First-principles data

PBEsol gives BaSrZnSeO6 in F-43m (remark: doubtful: the cell and its end members may not have kept one structure) a formation energy referenced to the Fm-3m phases of Ba2ZnSeO6 and Sr2ZnSeO6 of 9.473 meV per atom.